gaseous Mo(C6H6)2 (from the crystal with space group Pa-3, 4 formula units per primitive cell, hypothetical packing copied from the Cr analogue) was studied in r2SCAN on an unrelaxed geometry taken from a crystal, where its energy of the S = 1 state relative to the S = 0 state equals 164 kJ/mol.

gaseous Mo(C5H4tBu)2Br2 (from the crystal with space group P21212, 2 formula units per primitive cell) was studied in r2SCAN on an unrelaxed geometry taken from a crystal, where its energy of the S = 1 state relative to the S = 0 state equals 112 kJ/mol.

Within r2SCAN on an unrelaxed geometry taken from a crystal, gaseous Co(C8H12)(C9H7) (C8H12 has SMILES CC1=C(C)C(C)=C1C, C9H7 has SMILES c1cc[c-]2cccc2c1) (from the crystal with space group P21, 2 formula units per primitive cell) is found to have an energy of the S = 1 state relative to the S = 0 state of 176 kJ/mol and an energy of the S = 2 state relative to the S = 0 state of 406 kJ/mol.

gaseous Nb(C8H9S)5 (C8H9S has SMILES Cc1cccc(C)c1[S-]) (from the crystal with space group P-1, 2 formula units per primitive cell) was studied in r2SCAN on an unrelaxed geometry taken from a crystal, where its energy of the S = 1 state relative to the S = 0 state equals 160 kJ/mol.

Within r2SCAN on an unrelaxed geometry taken from a crystal, gaseous Ir(C5H6ClO2)3 (C5H6ClO2 has SMILES CC(=O)C(Cl)=C(C)[O-]) (from the crystal with space group C2/c, 2 formula units per primitive cell, hypothetical packing copied from the Fe analogue) is found to have an energy of the S = 1 state relative to the S = 0 state of 219 kJ/mol.